β-GaS (P63/mmc)
functional: r2SCAN+rVV10
density: 3.91 g/cm³
energy above competing phases: -92 meV/atom
cohesive energy: 3.83 eV/atom
expt.: density 3.86 g/cm³ (298 K)

tetragonal yttrium silver sulfide (YAgS<sub>2</sub>) (I4<sub>1</sub>md, #109)
functional: r2SCAN+rVV10
density: 5.01 g/cm³
energy above competing phases: 20 meV/atom
cohesive energy: 4.97 eV/atom

tetragonal lanthanum zirconium arsenide (LaZrAs) (I4/mmm, #139), ISPIN = 1
functional: r2SCAN
density: 6.79 g/cm³
cohesive energy: 5.27 eV/atom
states at Fermi level: 1.11 per eV per atom

trigonal Cs-Rb-Au compound Cs<sub>3</sub>RbAu<sub>4</sub> (P-3m1, #164)
functional: HSEsol
density: 7.02 g/cm³
energy above competing phases: 69 meV/atom